Task: estimate the r²SCAN result for manganese incorporated on the chromium sublattice (next to 5 Cr and 7 Rh) in Rh$_{4}$Cr$_{3}$ [C2/m] (8.33% Mn-doped) (remark: doubtful).
Answer: density of states within about 0.4 eV of the Fermi level 0.920 states/eV per atom, spin polarisation near the Fermi level 20.81 %, net spin moment of the cell 9.237 μB and largest spin moment on one atom 3.763 μB

Q: What does DFT-LDA give for Ir$_{2}$CaBa$_{3}$O$_{9}$ [P$\bar{3}$m1]?
A: The density of states within about 0.4 eV of the Fermi level is 0.634 states/eV per atom and the largest spin moment on one atom is 0.001 μB.

Task: estimate the SG4 result for Pt2Ni2Cu2Al9 [P3m1].
Answer: density of states within about 0.4 eV of the Fermi level 0.221 states/eV per atom

Q: What does HSE give for a neutral tellurium interstitial in La$_{8}$P$_{3}$NTe$_{4}$ [R$\bar{3}$m] (cell size N$_{atoms}$ = 32)?
A: The density of states within about 0.4 eV of the Fermi level is 0.258 states/eV per atom.

Task: estimate the rVV10 result for arsenic incorporated on the selenium sublattice (site 2 of 3) in MoTiSe$_{3}$Te [P3m1] (1 of 12 replaced).
Answer: density of states within about 0.4 eV of the Fermi level 0.543 states/eV per atom

Task: estimate the r2SCAN+SOC result for Zn$_{3}$Rh$_{2}$La [P6/mmm].
Answer: density of states within about 0.4 eV of the Fermi level 0.492 states/eV per atom

Task: estimate the HSE result for a neutral ruthenium-site vacancy (14-fold site) in Ru$_{6}$GeSi$_{5}$ [Pmmm] (cell size N$_{atoms}$ = 24).
Answer: density of states within about 0.4 eV of the Fermi level 0.221 states/eV per atom

Q: What does HSE give for a neutral interstitial nitrogen atom in ZnPtIrMg [F$\bar{4}$3m] (cell size N$_{atoms}$ = 32)?
A: The density of states within about 0.4 eV of the Fermi level is 0.270 states/eV per atom.

Task: estimate the SOGGA result for a neutral copper-site vacancy (6-fold site) in Cu$_{7}$CaO$_{12}$ [Im$\bar{3}$] (cell size N$_{atoms}$ = 40).
Answer: density of states within about 0.4 eV of the Fermi level 0.716 states/eV per atom

Q: What does HSE give for Fe$_{2}$UB$_{6}$ [Immm]?
A: The density of states within about 0.4 eV of the Fermi level is 0.246 states/eV per atom, the spin polarisation near the Fermi level is -15.65 % and the largest spin moment on one atom is 1.556 μB.

Task: estimate the GGA-PBEsol result for manganese incorporated on the nickel sublattice (next to 5 Co, 2 Fe and 5 Ni) in Ni$_{4}$Co$_{3}$Fe$_{2}$ [C2/m] (1 of 16 replaced).
Answer: density of states within about 0.4 eV of the Fermi level 1.126 states/eV per atom, spin polarisation near the Fermi level -44.14 %, net spin moment of the cell 51.85 μB and largest spin moment on one atom 2.665 μB

Q: What does GGA-PBEsol give for neutral aluminum on the cobalt site (site 2 of 2) in AlCo$_{6}$Ta [P$\bar{6}$m2] (cell size N$_{atoms}$ = 24)?
A: The density of states within about 0.4 eV of the Fermi level is 1.230 states/eV per atom, the spin polarisation near the Fermi level is -33.23 %, the net spin moment of the cell is 11.21 μB and the largest spin moment on one atom is 0.993 μB.

Task: estimate the r²SCAN result for a neutral uranium-site vacancy in Al$_{3}$Pd$_{2}$U [P6/mmm] (cell size N$_{atoms}$ = 36) (remark: not the ground state).
Answer: density of states within about 0.4 eV of the Fermi level 0.627 states/eV per atom, spin polarisation near the Fermi level 28.73 %, net spin moment of the cell 13.44 μB and largest spin moment on one atom 2.511 μB

Task: estimate the DFT-LDA result for zirconium incorporated on the hafnium sublattice in Al$_{8}$CoHf$_{2}$ [P4/mmm] (1 of 8 replaced).
Answer: density of states within about 0.4 eV of the Fermi level 0.381 states/eV per atom

Task: estimate the HSE result for a neutral barium-site vacancy in Sn$_{4}$Au$_{3}$Ba$_{2}$As [P$\bar{4}$m2] (cell size N$_{atoms}$ = 30).
Answer: density of states within about 0.4 eV of the Fermi level 0.385 states/eV per atom

Task: estimate the GGA-PBEsol result for a neutral interstitial hydrogen atom in Cr$_{2}$ZrBa$_{3}$O$_{9}$ [P$\bar{3}$m1] (cell size N$_{atoms}$ = 30).
Answer: density of states within about 0.4 eV of the Fermi level 0.326 states/eV per atom, spin polarisation near the Fermi level 95.37 %, net spin moment of the cell 9 μB and largest spin moment on one atom 1.851 μB